DFT results

When Zr2Pt2SnSi in R3m is calculated with PET-OMat-S (machine-learned potential), the E_f is -1.02 eV/atom.
We ran DFT (PBEsol) on Mg3Y3PtSi2 in P-62m and found that its E_f is -0.79 eV/atom.